Simulation summary

compound & space group & method & calculated E_g [eV] \\
\hline
LiRuSe3 & No. 148 & vdW-DF3-opt2 & 0.00 \\
Sn5Ge6C & No. 6 & LDA & 0.00 \\